Calculated properties

With r²SCAN-D4//ωB97X-D3(BJ), we obtain for the gas-phase electron-impact dissociative ionization e + NI<sub>3</sub> → NI<sub>2</sub>⁺ + I + 2e (remark: not checked against measurements; a ground state's spin is unsure) a 0 K thermochemical threshold energy of 9.53 eV.